{"formula": "ordered Sc₀.₅Al₀.₅N", "sg": "Pmc2₁", "case": "under uniaxial strain of +0.75% in the [010] direction", "xc": "HSE06+BSE", "refractive index at 589 nm including excitonic effects": 2.511}
{"formula": "Ag1 Ca6 Pt1", "sg": "Amm2", "case": "[010] axis strained by +2.25%, remaining dimensions unchanged", "xc": "HSE", "DOS near EF (about ±0.2 eV) [states/eV per atom]": 0.594, "E_strain [meV atom⁻¹]": 2.357, "tension-positive uniaxial stress [GPa]": 0.964}
{"formula": "Ba2 Ge6 Pd1 Pt1", "sg": "Amm2", "xc": "MACE-MPA-0 (machine-learned potential)", "bulk elastic modulus [GPa]": 69}
{"formula": "Cd2Zr3O8", "sg": "C2/m", "xc": "mBEEF", "formation energy from the elements [eV atom⁻¹]": -2.91}
{"formula": "Si5 Sn1", "sg": "I4̄m2", "xc": "r²SCAN", "average electron effective mass [m₀]": 0.28}
{"formula": "Ge2 Ir1 La1 Si1", "sg": "I4mm", "xc": "MS0", "DOS near EF (about ±0.2 eV) [states/eV per atom]": 0.315}
{"formula": "ordered TaMo₀.₅W₁.₅", "sg": "Cmmm", "xc": "r²SCAN", "average volume per atom [Å³ per atom]": 16.4}
{"formula": "LaSc3S4", "sg": "Pm-3m", "case": "+0.75% biaxial strain in the (001) plane", "xc": "MACE-MPA-0 (machine-learned potential)", "average volume per atom [Å³ per atom]": 20.5}